Si:As (34 nm, 4×10²⁰ cm⁻³) on Si:B (5×10¹⁸ cm⁻³) annealed for 0.4 s at 1150 °C with 2.3× interstitials was studied in VASP (r²SCAN) with the Fermi model, where its distance the dopant is driven in equals 17.0 nm, its sheet resistance Rs equals 183 Ω/sq, its profile abruptness at Xj equals 2.90 nm/decade and its active dopant concentration at the surface equals 15.9 10¹⁹ cm⁻³.